Calculated properties

1. manganese metagermanate ilmenite, B(Ge) center, 1 in 8: GGA-PBEsol (remark: doubtful) total spin magnetic moment of the cell 0.462 μB, maximum atom-resolved spin moment 3.808 μB